[GGA-PBEsol] ScZn3 (space group P63/mmc), (0001) surface, 6.5 Å film (remark: doubtful): density of states within about 0.2 eV of the Fermi energy = 0.301 states/eV per atom
[GGA-PBE] BiLiMg (space group F-43m), (1 1 0) facet, 11.6-Å-thick slab (remark: doubtful: the cells may differ in a second way, such as a distortion that only some of them made, so their differences needn't come from the stated change): density of states within about 0.2 eV of the Fermi energy = 0.040 states/eV per atom
[GGA-PBE] PtCoSi2 (space group Pmc21), (0 1 0) facet, 11.8-Å-thick slab: density of states within about 0.2 eV of the Fermi energy = 0.312 states/eV per atom
[LDA] TiSi, film with its surfaces parallel to the (100) planes, thickness ~7 Å, Zr replacing the outermost Ti atoms: density of states within about 0.2 eV of the Fermi energy = 0.589 states/eV per atom
[GGA-PBE] NbTiBa2S6 (space group P-3m1), (10-10) facet, 11.5-Å-thick slab: density of states within about 0.2 eV of the Fermi energy = 0.106 states/eV per atom
[BLYP] FeNiB2 (space group Amm2): density of states within about 0.2 eV of the Fermi energy = 0.442 states/eV per atom, Fermi velocity averaged over the Fermi surface = 2.969 10⁵ m/s, spin polarization near EF = 7.24 %, largest single-site spin moment (m_max) = 0.822 μB
[GGA-PBEsol] ZrHf (space group P-6m2): density of states within about 0.2 eV of the Fermi energy = 0.909 states/eV per atom, Fermi velocity averaged over the Fermi surface = 3.284 10⁵ m/s
[GGA-PBE] Co2MoB4 (space group Immm), (1 0 0) facet, 6.0-Å-thick slab: density of states within about 0.2 eV of the Fermi energy = 0.507 states/eV per atom
[vdW-DF2] PdNiSi2 (space group Pmn21): density of states within about 0.2 eV of the Fermi energy = 0.288 states/eV per atom
[GGA-PBEsol] GaCa (space group Cmcm), (1 0 0) facet, 7.9-Å-thick slab: density of states within about 0.2 eV of the Fermi energy = 0.580 states/eV per atom
[GGA-PBEsol] HfTi2CN2 (space group Immm), (0 1 0) facet, 4.4-Å-thick slab: density of states within about 0.2 eV of the Fermi energy = 0.443 states/eV per atom
[GGA-PBE] Pt2CuAl6 (space group I4/mmm), (100) surface, 6.2 Å film (remark: doubtful): density of states within about 0.2 eV of the Fermi energy = 0.456 states/eV per atom
[GGA-PBEsol] MnVC (space group I-4m2), (1 0 0) facet, 5.9-Å-thick slab (remark: doubtful): density of states within about 0.2 eV of the Fermi energy = 1.051 states/eV per atom
[GGA-PBE] Ru3Ta (space group Pm-3m): density of states within about 0.2 eV of the Fermi energy = 1.088 states/eV per atom, Fermi velocity averaged over the Fermi surface = 4.923 10⁵ m/s
[GGA-PBE] TiAl4 (space group C2/m), (001) surface, 10.2 Å film: density of states within about 0.2 eV of the Fermi energy = 0.644 states/eV per atom
[AM05] BaMn2As2 (space group I4/mmm), (101) surface, 11.2 Å film (remark: not the ground state): density of states within about 0.2 eV of the Fermi energy = 0.652 states/eV per atom, spin polarization near EF = -12.83 %, largest single-site spin moment (m_max) = 3.220 μB
[LDA] NiCoRuSi6 (space group Imm2): density of states within about 0.2 eV of the Fermi energy = 0.393 states/eV per atom
[WC] 211 MAX phase AlTi2C, (11-20) facet, 7.7-Å-thick slab: density of states within about 0.2 eV of the Fermi energy = 0.799 states/eV per atom
[GGA-PBEsol] GaIrLi2 (space group F-43m), (1 1 0) facet, 6.3-Å-thick slab: density of states within about 0.2 eV of the Fermi energy = 0.238 states/eV per atom
[r²SCAN] AgCa (space group Cmcm), (0 1 0) facet, 5.7-Å-thick slab (remark: doubtful): density of states within about 0.2 eV of the Fermi energy = 0.710 states/eV per atom
[PW91] Ni3Fe (space group Pmmn): density of states within about 0.2 eV of the Fermi energy = 0.856 states/eV per atom, spin polarization near EF = -61.29 %, largest single-site spin moment (m_max) = 2.732 μB [experiment: Ni3Fe (Pm-3m): ordered moment = 3 μB (for Fe, ordered alloy, approximate value, neutron scattering)]
[GGA-PBE] Hf2Ni2Al (space group P4/mbm), (100) surface, 7.0 Å film: density of states within about 0.2 eV of the Fermi energy = 0.778 states/eV per atom
[r²SCAN] Mo3W2 (space group C2/m), (1 0 0) facet, 19.4-Å-thick slab: density of states within about 0.2 eV of the Fermi energy = 0.619 states/eV per atom
[r²SCAN] MoW2Si6 (space group Fmmm), (0 1 0) facet, 7.9-Å-thick slab: density of states within about 0.2 eV of the Fermi energy = 0.466 states/eV per atom
[GGA-PBEsol] Heusler InCu2Lu: density of states within about 0.2 eV of the Fermi energy = 0.328 states/eV per atom, Fermi velocity averaged over the Fermi surface = 7.237 10⁵ m/s
[PBE+D3(BJ)] SnHfSe4 (space group P2/m), two-dimensional (2D) nanosheet, 2 layers thick: density of states within about 0.2 eV of the Fermi energy = 0.223 states/eV per atom
[r²SCAN+SOC] TiZrSi2 (space group Pmn21), (1 0 0) facet, 5.5-Å-thick slab: density of states within about 0.2 eV of the Fermi energy = 0.462 states/eV per atom
[MS2] ZrC, film with its surfaces parallel to the (001) planes, thickness ~9 Å, Ti replacing the outermost Zr atoms: density of states within about 0.2 eV of the Fermi energy = 0.136 states/eV per atom
[GGA-PBE] Ga5W2 (space group P4/mbm), (1 0 0) facet, 13.6-Å-thick slab: density of states within about 0.2 eV of the Fermi energy = 0.529 states/eV per atom
[LDA] face-centered cubic Ni, (1 1 0) facet, 3.7-Å-thick slab: density of states within about 0.2 eV of the Fermi energy = 2.084 states/eV per atom, spin polarization near EF = -83.26 %, largest single-site spin moment (m_max) = 0.797 μB
[LDA] ZrHfN (space group Pmn21): density of states within about 0.2 eV of the Fermi energy = 0.475 states/eV per atom
[LDA] Li2AgSn2, (001) film, about 10 Å thick (on the ordered crystal's own axes), with Cd for the outermost Li (remark: doubtful): density of states within about 0.2 eV of the Fermi energy = 0.532 states/eV per atom